{"formula": "beta-Ga2O3", "sg": "C2/m", "case": "Ca on Ga's site next to Sn on Ga's site, charge +1, spin 1/2, on the Ga site with 6 O at a mean 2.00 Å and the Ga site with 6 O at a mean 2.00 Å, about C1 symmetry, nucleus: Ga with 6 O at 1.93 to 2.06 Å, 2.06 Å from the atom with the most spin", "xc": "PBEsol on HSE06 geometries", "CQ(⁶⁹Ga) [MHz]": 9.81, "atomic spin population (Voronoi partitioning) [electrons]": -0.004}
{"formula": "gallium(III) nitride (GaN)", "case": "complex of Fe substituting for Ga and Sc substituting for Ga, charge 0, spin 5/2, about C1 symmetry, nucleus: Ga with 4 N at 1.93 to 1.96 Å, 3.21 Å from the atom with the most spin", "xc": "PBEsol on HSE06 geometries", "CQ(⁶⁹Ga) [MHz]": -4.51, "atomic spin population (Voronoi partitioning) [electrons]": 0.016}